Within r2SCAN + spin-orbit coupling, monoclinic IrPbBa2O6 [C2/m] is found to have a magnetic anisotropy constant K of 2.10 MJ/m³ and an E_MCA of 2.1 meV per magnetic atom.

Within r2SCAN meta-GGA, Yb on AlGaAs2(001) is found to have a γ_int of -2.50 J/m².

hexagonal ZnSrSi [P63/mmc] was studied in r2SCAN + spin-orbit coupling (remark: The undoped crystal's own electrons and holes change the coefficient by 10 μV/K or more up to 10²⁰ per cm³ at 300 K, up to 10²⁰ at 600 K and up to 10²¹ at 900 K, and the second set's often at heavier doping and lower temperature too. Those values, of which some even have their sign reversed, hang on the overlap, and on giving electrons and holes the same relaxation time. r2SCAN can close a real gap. HSE06 gives these bands no gap), where its thermoelectric power of the undoped crystal parallel to the a axis at 300 K equals -4 uV/K, its thermoelectric power of the undoped crystal parallel to the a axis at 600 K equals -2 uV/K, its thermoelectric power of the undoped crystal parallel to the a axis at 900 K equals 4 uV/K and its intrinsic Seebeck coefficient along the c axis at 300 K equals -46 uV/K.

monoclinic Cr2Ag2PS6 [C2/m] was studied in r2SCAN + spin-orbit coupling, where its magnetic anisotropy constant K equals 0.017 MJ/m³.